Simulation summary

Task: estimate the r2SCAN meta-GGA result for an O atom (bonded to 2 In and 2 Zn; 3.83 Å from the defect) at an O vacancy holding two H (charge 0; as two H on metals; the missing O was bonded to 2 In and 1 Ga; nearest metals Ga at 1.8 Å, In at 2.3 Å, Zn at 2.8 Å, In at 2.9 Å and Zn at 3.5 Å) in a-InGaZnO$_{4}$ model prepared by cooling at 270 K/ps (remark: not checked against measurements; a learned potential made the glass; includes a lasting rearrangement of the glass; with the core hole its sign may differ).
Answer: O 1s XPS binding energy shift (initial-state approximation) referenced to the mean of all O sites in the defect-free film -0.35 eV and change in the atom's initial-state O 1s binding energy on introducing the defect 0.11 eV